DFT results

r2SCAN predicts that SiO₂-capped hcp Ru(101̄0) with a thin, melt-quenched cap (layer of 39 atoms per nm², mean of 2 samples, cut with its top layer 0.78 Å above the next, 92 Å² surface cell) (remark: a learned potential made the layer) has an average Ru-O bonding distance, added atoms to substrate atoms of 2.23 Å and an average Ru-Si bonding distance, added atoms to substrate atoms of 2.65 Å.

r2SCAN gives RuO₂-capped hcp Ru(112̄0) with a thin, melt-quenched cap (layer of 41 atoms per nm², mean of 2 samples, 80 Å² surface cell) (remark: a learned potential made the layer) an average Ru-O bonding distance, added atoms to substrate atoms of 2.05 Å and an average Ru-Ru bond length between deposited atoms and substrate atoms of 2.91 Å.

r2SCAN gives hexagonal close-packed Ru(0001) with randomly deposited, annealed O at an areal density of 7.9 atoms/nm² (mean of 2 samples, 101 Å² surface cell) an average Ru-O bonding distance, added atoms to substrate atoms of 2.00 Å.